With scalar-relativistic ωB97M-V, we obtain for an isolated neutral Cd–Os atom pair (lowest state found, impact parameter b = 0, vs. Ecm) (remark: not checked against measurements; lacks spin-orbit coupling, which matters here) a classical turning point at 1 eV of 2.254 angstrom, a classical turning point at 3 eV of 2.059 angstrom, a classical turning point at 10 eV of 1.797 angstrom, a classical turning point at 30 eV of 1.528 angstrom and a classical turning point at 100 eV of 1.232 angstrom.

With r2SCAN, we obtain for an O atom (bonded to 4 In; to 3 In without the defect; 2.20 Å from the defect) at an O vacancy holding one H (charge +1; as H on metal; the missing O was bonded to 4 In; nearest metals In at 2.2 Å, In at 2.3 Å, In at 2.5 Å, In at 2.7 Å and Zn at 2.9 Å) in amorphous In-Zn oxide (In:Zn = 5:1) (remark: such values missed their lab check; a learned potential made the glass; the sign means little, as η is near 1) a ¹⁷O quadrupolar coupling constant C_Q of -0.66 MHz and a ηQ of 0.94.

With rev-vdW-DF2, we obtain for the sublimation In2(C2H7N2)2(Me)4(s) → In2(C2H7N2)2(Me)4(g) (C2H7N2 has SMILES CN(C)[NH-]) (molecular solid of P-1 symmetry, primitive cell containing 1 formula unit, packing assumed from the corresponding gallium compound) (remark: this method missed its lab check on differences between like compounds; the real compound may be bridged, and far less volatile) a zero-point energy change on sublimation of -5.5 kJ/mol.

Calculations on the initial uptake of trichloro(cyclopentadienyl)hafnium with no inhibitor on bare copper(111) versus amorphous Al2O3, OH coverage 7.2 nm⁻² (precursor pressure at the surface 10 Pa) with transition-state theory on r2SCAN+rVV10 (no better than guessing on published processes) (remark: this method missed its lab check on sticking probabilities; first steps on ideal surfaces, not a film's selectivity; one patch of a glass that a learned potential made; the limits are for a further step that takes 1 s or no time; the slab has a lower form; this approach missed its lab check on selectivity; uptake on Al2O3 may be too high) yield a lower bound on log10 of the ratio of uptake rates, Cu(111) to Al2O3, at 150 °C of -2.9, a lower bound on log10 of the ratio of uptake rates, Cu(111) to Al2O3, at 250 °C of -5.7, a lower bound on log10 of the ratio of uptake rates, Cu(111) to Al2O3, at 350 °C of -7.6, an orders of magnitude by which uptake on Cu(111) is faster than on Al2O3 at 150 °C, upper limit of 0.0, an orders of magnitude by which uptake on Cu(111) is faster than on Al2O3 at 250 °C, upper limit of 0.0 and an orders of magnitude by which uptake on Cu(111) is faster than on Al2O3 at 350 °C, upper limit of 0.0.

With LAK on r2SCAN geometries, we obtain for an O atom (bonded to 1 In, 1 Ga and 1 Zn; 3.32 Å from the defect) at interstitial H (charge -1; as H on metal; nearest metals In at 1.8 Å, In at 2.6 Å, In at 3.2 Å, In at 3.4 Å and Ga at 3.4 Å) in amorphous indium gallium zinc oxide with an atomic ratio of In:Ga:Zn = 1:2:1 (remark: such values missed their lab check; a learned potential made the glass; usually not the lowest form at this charge) a ¹⁷O quadrupolar coupling constant C_Q of 4.44 MHz.

Calculations on the elementary step SiH(CH3)3* + * → Si(CH3)3* + H* on Ru(0001) with harmonic transition-state theory on RPBE//rev-vdW-DF2 (remark: it probably has a faster way to split; the saddle is mainly another motion than the bond's breaking) yield a common logarithm of the rate constant of the back reaction in s⁻¹ per site, at 300 °C and unit coverages of 7.5 and a log10 of the reactive sticking probability at 300 °C of -5.7.

With r2SCAN+rVV10, we obtain for tantalum substituted for lithium at the 180° domain wall on the (11-20) plane of LiNbO3 (space group R3c) (Y-type wall, q = +4, defect at (0.25, 0.25, 0.25) in the rhombohedral cell of the paraelectric parent, 82 Å² of wall per defect) (remark: not checked against measurements) a pristine-wall migration barrier for the same area of wall of 0.212 eV.

Calculations on an interstitial hydrogen atom in zinc-blende GaAs (in the q = -1 charge state) with PBEsol (remark: from a small supercell, whose images affect the defect strongly) yield a shortest H–Ga interatomic distance of 1.71 angstrom, a H–Ga stretching force constant for the nearest Ga atom of 5.0 eV/Å², an interatomic distance r between H and its 2nd–4th closest Ga atoms of 2.46 angstrom, a radial force constant kr between H and each of the 2nd to 4th closest neighbouring Ga atoms of -0.5 eV/Å², a d_H–As (3 nearest As) of 2.88 angstrom and a H–As stretching force constant for the 3 nearest As neighbors of 0.5 eV/Å².

Calculations on one Ru atom on free-standing graphene with a single C vacancy with RPBE on r2SCAN+rVV10 geometries (remark: not checked against measurements; leaving the opening costs more) yield a barrier to cross the sheet from its landing position of 4.18 eV.

With PBEsol ΔSCF on HSE06 geometries, we obtain for a Ga atom (bonded to 3 O at 1.80 to 1.83 Å and 1 F at 1.86 Å; bonded to the added F; 3.6 Å into the amorphous InGaZnO4 from the interface) at an O vacancy with added 2 F (charge 0; 2.9 Å into the amorphous InGaZnO4 from the interface) in a stack of amorphous SiO2 on an amorphous InGaZnO4 substrate (structural model 2) (remark: atoms' shifts narrowly missed their lab check; one small model of the interface; includes a wider rearrangement of the stack) a ΔBE (Ga 2p, same atom, with defect minus without) of 0.39 eV, a Ga 2p initial-state shift referenced to the same atom without the defect of 0.26 eV and a core-hole screening contribution to the Ga 2p shift with respect to the same atom in the absence of the defect of 0.13 eV.

With PBE0-D3(BJ)/SMD//B3LYP-D4, we obtain for the aqueous cleavage of the Si-N bond of Si(NHSiH3)F2-NHSiH3 (a cluster model of silicon nitride) by acid hydrolysis with H3O⁺ (3 further explicit waters, etchant at 1 mol/L, associative path) (remark: this method missed its lab check; in ωB97M-V/SMD it lies below a neighboring minimum, so is no barrier from that side) a relative free energy of the second transition structure (H transfer) at 25 °C, with the sum of the isolated reactants set to zero of 19.0 kJ/mol.

With RPBE on rescaled rev-vdW-DF2 geometries, we obtain for Al-terminated RuAl(100) with one Ru atom 4.3 Å below the surface replaced by Rh (remark: the same calculation in rev-vdW-DF2 missed its lab check on pure metals) a Rh_Ru defect formation energy with chemical potentials from solid Rh and solid Ru of -1.01 eV.

With LDA, we obtain for Al,Sc-codoped m-HfO2 (P21/c), 6.25% Al and 6.25% Sc per cation site, compensating V_O on 3.12% of O sites (unstressed, disorder represented by a single Hf28Al2Sc2O62 quasirandom cell) an average clamped static dielectric constant of 17.3, a lowest principal static κ at fixed strain of 14.8, a middle eigenvalue of the static dielectric tensor at fixed strain of 17.9 and a largest principal low-frequency dielectric constant, clamped (fixed strain) of 19.4.

With HSE06 ΔSCF on r2SCAN geometries, we obtain for a defect pair of substitutional boron and substitutional bismuth in diamond cubic Si (charge 0, atom: Bi with 1 B at 2.40 Å and 3 Si at 2.64 Å, part of the defect) (remark: such values missed their lab check, which had only other elements; one k-point can split like atoms by about 0.3 eV; the frozen core may make Bi's shifts too large) a Bi 4f BE shift referenced to the bismuth-on-silicon defect with charge +1 of -0.40 eV.

Calculations on a shorted MIM capacitor with a wurtzite Al0.67Sc0.33N(0001) layer and SrMoO3(001) electrodes (SrO termination) (8 cation planes thick, ordered alloy with zigzag chains of the rarer cation, cubic perovskite SrMoO3 strained to fit the film, abrupt single-domain model, at the interface that the polarization points toward) with r2SCAN+rVV10 (remark: not checked against measurements; an electrode reconstructed) yield an area-normalised count of contacts from film aluminum to electrode oxygen of 4.8 per nm², a shortest distance from a film aluminum atom to an electrode oxygen atom of 1.77 angstrom, an average Al(film)–O(electrode) contact distance of 1.78 angstrom, an area-normalised count of contacts from film scandium to electrode oxygen of 1.2 per nm², a shortest distance from a film scandium atom to an electrode oxygen atom of 1.93 angstrom and an average Sc(film)–O(electrode) contact distance of 1.93 angstrom.

Calculations on gaseous Ni(dmap) (name: (1-dimethylamino-2-propoxo)nickel) with binary-encounter-Bethe (BEB) theory on Hartree-Fock orbitals with an ωB97M-V threshold (remark: not checked against measurements; Hartree-Fock's electronic state may differ from DFT's) yield a total ionisation cross section σ_ion for 50 eV electrons of 16.7 Å², a total ionisation cross section σ_ion for 70 eV electrons of 18.1 Å², a total ionisation cross section σ_ion for 100 eV electrons of 18.2 Å², a total ionisation cross section σ_ion for 200 eV electrons of 15.2 Å², a total ionisation cross section σ_ion for 500 eV electrons of 9.44 Å² and a total ionisation cross section σ_ion for 1000 eV electrons of 5.88 Å².